Computed values

amorphous Ga-Zn oxide (Ga:Zn = 1:5), Ga atom (neighbours O at 1.82, 1.85 and 1.86 Å; nearest metal Ga at 2.90 Å; 2.0 Å from the defect) with the most spin in its sphere at an O vacancy (charge +1; the missing O was bonded to 2 Ga and 1 Zn; nearest metals Ga at 1.8 Å, Ga at 2.0 Å, Zn at 2.6 Å, Zn at 3.0 Å and Zn at 3.4 Å)
functional: HSE06 on r2SCAN geometries
remark: a learned potential made the glass; this form is never the stable one in HSE06
net s spin on the atom (in its PAW sphere): 0.044 electrons
net p spin on the atom (in its PAW sphere): 0.075 electrons
net d spin on the atom (in its PAW sphere): 0.014 electrons

amorphous InGaZnO4 of low density (5.53 g/cm³), O atom (neighbours Ga at 1.92 Å (which has 3 O), Zn at 1.99 Å (4 O), Zn at 2.13 Å (4 O), In at 2.25 Å (4 O); 2.93 Å from the defect) at an O vacancy holding one H (charge 0; as H on metal; the missing O was bonded to 2 In and 1 Ga; nearest metals Ga at 1.7 Å, In at 2.6 Å, Ga at 2.9 Å, Zn at 3.2 Å and Ga at 3.5 Å)
functional: r²SCAN
remark: a learned potential made the glass; it may ionize in a larger cell; this form is never the stable one in HSE06
net s spin on the atom (in its PAW sphere): 0.011 electrons
net p spin on the atom (in its PAW sphere): 0.052 electrons

amorphous-phase Ga2O3, H atom (neighbours Ga at 1.53 Å (which has 3 O); nearest O at 2.71 and 2.72 Å) at an O vacancy holding one H (charge 0; as H on metal; the missing O was bonded to 3 Ga; nearest metals Ga at 1.8 Å, Ga at 2.0 Å, Ga at 2.1 Å, Ga at 3.2 Å and Ga at 3.4 Å)
functional: LAK on r2SCAN geometries
remark: a learned potential made the glass; this form is never the stable one in HSE06
net s spin on the atom (in its PAW sphere): 0.017 electrons

amorphous In-Ga oxide (In:Ga = 1:2), O atom (neighbours Ga at 1.82 Å (which has 4 O), Ga at 1.98 Å (5 O), In at 2.11 Å (5 O); 2.43 Å from the defect) at an O vacancy (charge +1; the missing O was bonded to 1 In and 2 Ga; nearest metals Ga at 1.8 Å, Ga at 2.0 Å, In at 2.3 Å, In at 3.3 Å and Ga at 3.5 Å)
functional: r²SCAN
remark: a learned potential made the glass; it may ionize in a larger cell; this form is never the stable one in HSE06
net s spin on the atom (in its PAW sphere): 0.008 electrons
net p spin on the atom (in its PAW sphere): 0.040 electrons

amorphous In-Ga-Zn oxide (In:Ga:Zn = 1:4:1), In atom (neighbours O at 2.08, 2.14, 2.16 and 2.39 Å; nearest metal Zn at 3.24 Å; 2.04 Å from the defect) with the most spin in its sphere at an O vacancy (charge +1; the missing O was bonded to 1 In, 1 Ga and 1 Zn; nearest metals In at 2.0 Å, Ga at 2.1 Å, Zn at 2.2 Å, Ga at 3.3 Å and Ga at 3.7 Å)
functional: HSE06 on r2SCAN geometries
remark: a learned potential made the glass; this form is never the stable one in HSE06
net s spin on the atom (in its PAW sphere): 0.156 electrons
net p spin on the atom (in its PAW sphere): 0.072 electrons
net d spin on the atom (in its PAW sphere): 0.009 electrons

amorphous ternary oxide containing indium and zinc in a mole ratio of 1 to 1, Zn atom (neighbours O at 1.93, 1.95 and 1.97 Å; nearest metal Zn at 2.74 Å; 1.89 Å from the defect) at an O vacancy (charge +1; the missing O was bonded to 1 In and 2 Zn; nearest metals Zn at 1.7 Å, Zn at 1.9 Å, In at 2.1 Å, Zn at 3.4 Å and Zn at 3.5 Å)
functional: HSE06 on r2SCAN geometries
remark: a learned potential made the glass; this form is never the stable one in HSE06
net s spin on the atom (in its PAW sphere): 0.026 electrons
net p spin on the atom (in its PAW sphere): 0.037 electrons
net d spin on the atom (in its PAW sphere): 0.003 electrons

a-InGaZnO (In:Ga:Zn = 1:3:6), Zn atom (neighbours O at 1.98, 1.98, 1.99 and 2.06 Å; nearest metal Zn at 2.86 Å; 1.88 Å from the defect) at an O vacancy (charge +1; the missing O was bonded to 2 Ga and 2 Zn; nearest metals Ga at 1.8 Å, Zn at 1.9 Å, Ga at 2.4 Å, Zn at 2.4 Å and Ga at 3.5 Å)
functional: LAK on r2SCAN geometries
remark: a learned potential made the glass; this form is never the stable one in HSE06
net s spin on the atom (in its PAW sphere): 0.000 electrons
net p spin on the atom (in its PAW sphere): 0.003 electrons
net d spin on the atom (in its PAW sphere): 0.010 electrons

amorphous ternary oxide containing gallium and zinc in a mole ratio of 2 to 1, O atom (neighbours Ga at 1.85 Å (which has 4 O), Ga at 1.89 Å (4 O), Ga at 1.89 Å (3 O); 3.06 Å from the defect) at an O vacancy holding one H (charge 0; as H on metal; the missing O was bonded to 3 Ga; nearest metals Ga at 1.6 Å, Ga at 2.1 Å, Ga at 2.1 Å, Zn at 3.4 Å and Ga at 3.5 Å)
functional: HSE06 on r2SCAN geometries
remark: a learned potential made the glass; this form is never the stable one in HSE06
net s spin on the atom (in its PAW sphere): 0.008 electrons
net p spin on the atom (in its PAW sphere): 0.040 electrons

amorphous ternary oxide containing gallium and zinc in a mole ratio of 1 to 1, O atom (neighbours Ga at 1.83 Å (which has 4 O), Ga at 1.86 Å (4 O), Zn at 2.06 Å (4 O); 2.62 Å from the defect) at interstitial H (charge 0; as H on metal; nearest metals Zn at 1.7 Å, Zn at 2.0 Å, Ga at 3.0 Å, Ga at 3.1 Å and Ga at 3.1 Å)
functional: HSE06 on r2SCAN geometries
remark: a learned potential made the glass; this form is never the stable one in HSE06
net s spin on the atom (in its PAW sphere): 0.004 electrons
net p spin on the atom (in its PAW sphere): 0.080 electrons

a-InGaZnO (In:Ga:Zn = 2:1:2), In atom (neighbours O at 2.10, 2.12, 2.13, 2.20, 2.21 and 2.60 Å; nearest metal Ga at 2.92 Å; 4.95 Å from the defect) at an O vacancy (charge +1; the missing O was bonded to 1 In, 1 Ga and 1 Zn; nearest metals Ga at 1.9 Å, Zn at 2.1 Å, Zn at 2.6 Å, In at 3.0 Å and Ga at 3.7 Å)
functional: r²SCAN
remark: a learned potential made the glass; this form is never the stable one in HSE06
net s spin on the atom (in its PAW sphere): 0.004 electrons
net p spin on the atom (in its PAW sphere): 0.005 electrons
net d spin on the atom (in its PAW sphere): 0.002 electrons

amorphous ternary oxide containing indium and zinc in a mole ratio of 1 to 2, H atom (neighbours Zn at 1.69 Å (which has 4 O), In at 2.06 Å (5 O); nearest O at 2.23 and 2.48 Å) with the most spin in its sphere at interstitial H (charge 0; as H on metal; nearest metals Zn at 1.7 Å, In at 2.1 Å, In at 2.5 Å, Zn at 2.9 Å and Zn at 3.0 Å)
functional: LAK on r2SCAN geometries
remark: a learned potential made the glass; the structure isn't a minimum in HSE06; this form is never the stable one in HSE06
net s spin on the atom (in its PAW sphere): 0.159 electrons

a-InGaZnO (In:Ga:Zn = 4:2:3), O atom (neighbours Zn at 1.90 Å (which has 4 O), In at 2.12 Å (5 O), In at 2.15 Å (5 O); 2.33 Å from the defect) at interstitial H (charge 0; as H on metal; nearest metals Zn at 1.7 Å, In at 2.4 Å, Zn at 3.0 Å, In at 3.2 Å and Zn at 3.2 Å)
functional: HSE06 on r2SCAN geometries
remark: a learned potential made the glass; the structure isn't a minimum in HSE06; this form is never the stable one in HSE06
net s spin on the atom (in its PAW sphere): 0.007 electrons
net p spin on the atom (in its PAW sphere): 0.139 electrons